Simulation summary

r2SCAN+rVV10 gives bis(ethylcyclopentadienyl)ruthenium adsorbed on a full inhibitor layer of (dimethylamino)trimethylsilane (bound by SiMe3(NMe2) + H* → SiC3H9* + C2H7N; 2.5 per nm²), less one molecule per cell, on low-cristobalite SiO2(101) carrying 4.9 single (non-geminal) silanols per nm² (1.63 nm² of surface per supercell) (remark: not checked against measurements) a molecular adsorption energy, E(surface + molecule) − E(surface) − E(molecule) of -0.85 eV.